Simulation summary

With r²SCAN, we obtain for intermetallic Ti2Co7 (space group C2/m, no. 12) (remark: doubtful) a mean distance d_avg of the 16 nearest atoms from the Ti site of 2.806 Å.